Simulation summary

Calculations on an In atom (with a share of the trapped electrons; neighbours O at 2.14, 2.18, 2.26 and 2.28 Å; nearest metal In at 2.90 Å; 1.95 Å from the defect) at an O vacancy (charge 0; the missing O was bonded to 4 In; nearest metals In at 1.9 Å, In at 1.9 Å, In at 2.3 Å, In at 2.4 Å and In at 3.8 Å) in a-InZnO (In:Zn = 5:1) with r2SCAN ΔSCF (remark: not checked against measurements; a learned potential made the glass; it may ionize in a larger cell) yield a core-level In 3d binding-energy shift (relative to its element's mean in the defect-free film) of -0.10 eV. With r2SCAN+rVV10, we obtain for interstitial O near the interface of amorphous HfO2 on monolayer WSe2 (0.2 Å into the monolayer WSe2 from interface 1, bonded to 1 Hf + 1 Se at charge 0, bonded to 3 Hf at charge -2) (remark: one site in one model; one charge is only metastable; the defect moves or rebonds away from this site; its depth differs with its charge; the same calculation in HSE06 missed its lab check) a transition level above valence band of monolayer WSe2 (0/-2) of -0.41 eV and a transition level above valence band of monolayer WSe2 (-1/-2) of -1.64 eV. With PBEsol on rescaled r2SCAN geometries, we obtain for B at a vacancy trap on the Ti sublattice of Ti2AlN (P63/mmc) (B surrounded by 4 Al and 5 Ti, one Al atom transferred from the Al to the Ti sublattice) (remark: not checked against measurements) a binding energy of interstitial B to the vacancy (positive if they attract, without zero-point energy) of 0.65 eV and a binding energy of interstitial B to the vacancy (positive if they attract, with zero-point energy from r2SCAN) of 0.68 eV. With rev-vdW-DF2//r2SCAN+rVV10, we obtain for the reaction MoO2Cl2 → MoO2Cl* + Cl* (dissociative adsorption) on adsorbate-free anatase TiO2(101) (cell cross-section 1.16 nm² parallel to the surface) (remark: r2SCAN+rVV10 missed its lab check on barriers; a lower path may exist) an activation barrier (from the adsorbed state) of 0.18 eV and an overall barrier (largest rise from any state to a later one) of 0.18 eV. With r²SCAN, we obtain for substitutional Ir on the Si site in titanium monosilicide (TiSi) (Pnma) a Bader charge of Ir of -2.27 e, a magnetic moment of Ir of 0 μB, a relaxation volume of 6.5 Å³, a shortest Ir-Si distance of 2.40 Å and a shortest Ir-Ti distance of 2.53 Å. Calculations on the band of the bend of GeH bonded to three Ge (2 modes per cell) beside the reacting site before the step AsH3(g) → AsH2* + H* (at two bonded surface atoms (bare Ge and bare Ge)) on otherwise H-terminated Ge(110) (cell covering 1.4 square nanometres) with GGA-PBEsol yield a harmonic wavenumber (intensity-weighted mean) of 546 cm-1. With RPBE ΔSCF on r2SCAN+rVV10 geometries, we obtain for a surface Ta atom (bonded to H and 10 Ta, and to 2 Si of the adsorbate; 0.1 Å above the adsorbate-free surface's top heavy atom) beside reacted Si2H6 (split into H2Si2 (on Ta) and 4 × H (on Ta)) on bare Ta(110) surface (coverage 0.81 × 10¹⁴ cm⁻²) (remark: its lab check passed, but had no case like this; other products may be lower) a core-level Ta 4f7/2 binding energy (from the Fermi level, calibrated to one measured line) of 21.92 eV and a core-level Ta 4f7/2 binding-energy shift (relative to the substrate's own line) of 0.36 eV. With rev-vdW-DF2, we obtain for a 2-atom Ru cluster on Si(100)-(2×1), with one OH and one H on each dimer, and every OH on the same side of the row (lowest form found, including any reaction with the surface) (remark: the same calculation in r2SCAN+rVV10 missed its lab check; may include a change of the surface itself; an atom lies within the surface; the lowest form lies wholly beneath the top layer; it reacts with the surface, and a lower structure may well be missing) a binding energy per atom against isolated adatoms (positive if bound) of 0.38 eV, an energy per atom relative to the bulk metal of 0.61 eV and a binding energy per atom against free atoms (positive if bound) of 6.55 eV. Calculations on a C atom (in C3H9Si; bonded to 3 H and Si; C-Si 1.86 Å; one of 2 alike) of reacted SiMe3Cl (split into C3H9Si (on N) and Cl (on Si)) on bare β-Si3N4(10-10) (coverage 0.76 per nm²) with PBEsol ΔSCF on r2SCAN+rVV10 geometries (remark: not checked against measurements; other products may be lower) yield a core-level C 1s binding-energy shift (relative to C bonded to 3 H and Si in gaseous SiMe3Cl) of -1.21 eV. Calculations on single-layer SnS-type PbSnS2 with upper Sn/S and lower Pb/S atoms (geometry optimization started from a polar phase) with DFT-LDA (remark: not checked against measurements) yield a lattice constant along the armchair axis of 4.090 Å, a lattice constant along the zigzag axis of 4.067 Å, a thickness between its outer atomic planes of 2.84 Å, a polar displacement of the metals along the armchair axis of 0.099 Å, an in-plane 2D polarization of 94 pC/m and an electrostatic potential step (vacuum above minus below) of -0.672 V. With RPBE//r2SCAN+rVV10, we obtain for the etch step (*O)2(*S)SiF + HF(g) + NH3(g) → (*O)(*S)SiF2 + *OH + NH3(g) (HF breaking the Si-O back bond, with NH3 as the proton's relay; S in place of one of the site's O neighbours) on hydroxylated α-cristobalite SiO2(101) with 4.9 single silanols per nm² (simulation cell with a 1.63 nm² cross-section parallel to the surface) (remark: r2SCAN+rVV10 missed its lab check on barriers; a better way to the gas may need less; a higher saddle may lie on the way; the saddle covers only a later part of the step) an overall barrier (largest rise from any state to a later one, desorption included) of 1.39 eV. Calculations on AlH(CH3) adsorbed on Al/Sc-terminated Al3Sc(111) precovered with 5.2 I per nm² (1.16 nm² cell) with r2SCAN+rVV10//rev-vdW-DF2 (remark: the same calculation in rev-vdW-DF2 missed its lab check on clean surfaces; an adsorbed state may be short-lived) yield a change in adsorption energy from the clean surface (positive if weaker) of 0.30 eV. With r2SCAN ΔSCF, we obtain for the P–P complex (P_Si–P_Si) in zirconium orthosilicate (ZrSiO4) (I41/amd) (charge 0, atom: P with 3 O at 1.56 to 1.59 Å and 1 Si at 2.33 Å, part of the defect) (remark: such values missed their lab check, which had only other elements) a core-level P 2p binding-energy shift (relative to P on Si's site at charge +1) of -2.43 eV, an initial-state part of the P 2p shift (relative to P on Si's site at charge +1) of -2.08 eV and a final-state (screening) part of the P 2p shift (relative to P on Si's site at charge +1) of -0.35 eV. With r2SCAN with semicore states, we obtain for an O atom (bonded to 1 Ga and 3 Zn at 1.88 to 2.11 Å) (the lower in coupling of 2 such) in amorphous Ga-Zn oxide (Ga:Zn = 1:1) (defect-free, quenched sample 4) (remark: such values missed their lab check; a learned potential made the glass) a quadrupole coupling C_Q of ¹⁷O of -2.55 MHz. Calculations on the reaction Ca* + 2 F* + 2 PMe3(g) → Ca vacancy + CaF2(PMe3)2(g) at a top Ca atom (originally bonded to 7 F) on CaF2(111) surface (simulation cell with a 1.52 nm² cross-section parallel to the surface) with r2SCAN+rVV10 (remark: not checked against measurements) yield an overall reaction energy per atom removed of 4.88 eV. With r2SCAN with semicore states, we obtain for a Zn atom (bonded to 4 O at 1.98 to 2.02 Å) (the lower in coupling of 2 such) in a-InZnO (In:Zn = 1:5) (quenched structure 5, no defects) (remark: such values missed their lab check; a learned potential made the glass) a quadrupole coupling C_Q of ⁶⁷Zn of -13.9 MHz. With TASK, we obtain for interstitial hydrogen near the interfaces of SiO2 with the two polar faces of 4H-SiC (model 3) (d = 2.4 Å into a-SiO2, interface 2 (4H-SiC C face, (000-1)), 1O bonded at charge +1, 1O bonded at charge -1) (remark: one site in one model; includes a wider rearrangement of the stack; its rebonding leaves an atom further out short of a bond; involves a charge that breaks a bond of the interface's own; the H stays a proton, with its electrons on the stack's own atoms; the same calculation in HSE06 missed its lab check) a transition level above valence band of 4H-SiC (0/-1) of 1.62 eV. With rev-vdW-DF2, we obtain for S on Te's site in free-standing monolayer GaTe a most stable charge with Fermi level in mid gap of 0.00 e. With ωB97M-V/SMD//B3LYP-D4, we obtain for the aqueous cleavage of the Si-H bond of SiH2(GeH3)-H (a cluster model of SiGe) by HF2⁻ with NH4⁺ (3 further explicit waters, etchant at 1 mol/L, its parts already together, associative path) (remark: this method missed its lab check) an electronic energy of the reactant complex relative to the separated reactants of -21.3 kJ/mol, an electronic energy of the first transition state relative to the separated reactants (Si-F forms and 2 H transfers) of 23.5 kJ/mol, an electronic energy of the intermediate relative to the separated reactants (adduct) of 9.2 kJ/mol, an electronic energy of the second transition state relative to the separated reactants (Si-H breaks and H transfer) of 28.1 kJ/mol and an electronic energy of the product complex relative to the separated reactants of -90.0 kJ/mol. Calculations on the N–vacancy complex (N_O–V_O) in zircon-type hafnium orthosilicate (charge +3, C1 symmetry, local vibrational mode: the highest of 2, an asymmetric O-N-Si stretch, in a phonon gap) with r²SCAN (remark: its lab check passed, but had no case like this) yield an isotope shift of the harmonic wavenumber (¹⁵N in place of ¹⁴N at the defect's N) of -6.2 cm-1 and an isotope shift of the harmonic wavenumber (¹⁸O in place of ¹⁶O at an O 1.57 Å from the defect's N) of -28.5 cm-1. Calculations on the reaction of In(CH3)3 with H2O2 to form In(CH3)2(OOH) and CH4 in the gas phase with transition-state theory with Eckart tunneling on CCSD(T)//ωB97X-D3(BJ) (remark: the same calculation in ωB97M-V missed its lab check on rates; its basis overbinds saddles with such heavy atoms, so the barrier is probably too low) yield a log10 of the rate constant in cm³ molecule⁻¹ s⁻¹ (100 °C, high-pressure limit) of -17.8, a log10 of the rate constant in cm³ molecule⁻¹ s⁻¹ (200 °C, high-pressure limit) of -17.1, a log10 of the rate constant in cm³ molecule⁻¹ s⁻¹ (300 °C, high-pressure limit) of -16.5 and a log10 of the rate constant in cm³ molecule⁻¹ s⁻¹ (400 °C, high-pressure limit) of -16.1. Calculations on oxidation by aqueous H2SO5 of the Si–H bond in SiGe modeled as a SiH2(GeH3)–H cluster (1 mol dm⁻³ preassociated etchant, 3 further water molecules treated explicitly, oxidation in one elementary step) with B3LYP-D4/C-PCM (remark: this method missed its lab check; B3LYP-D4 and ωB97M-V disagree, so the saddle may be misplaced) yield a Gibbs energy rise at 25 °C (between the two points that set ωB97M-V's barrier) of 102.1 kJ/mol. Calculations on polar orthorhombic (space group No. 29) HfO2 co-substituted with Al (3.12% of cation sites) and Y (3.12% of cation sites) plus compensating O-site vacancies (1.56% of O sites) (zero stress, one Hf30AlYO63 SQS supercell, best unconstrained minimum-energy path found for switching 32 f.u.) with HSE06 on r2SCAN+rVV10 geometries yield a theoretical band gap (at the transition state) of 5.9 eV. Calculations on gaseous Ni(EtCp)(OH) (name: (ethylcyclopentadienyl)(hydroxo)nickel) with G0W0@ωB97X-D3(BJ)//ωB97X-D3(BJ) (remark: not checked against measurements) yield a binding energy of occupied level 25 (counted from the highest, with levels of like energy grouped) of 14.6 eV, a binding energy of occupied level 26 (counted from the highest, with levels of like energy grouped) of 14.8 eV, a binding energy of occupied level 27 (counted from the highest, with levels of like energy grouped) of 15.6 eV, a binding energy of occupied level 28 (counted from the highest, with levels of like energy grouped) of 15.6 eV, a binding energy of occupied level 29 (counted from the highest, with levels of like energy grouped) of 15.8 eV and a binding energy of occupied level 30 (counted from the highest, with levels of like energy grouped) of 17.0 eV.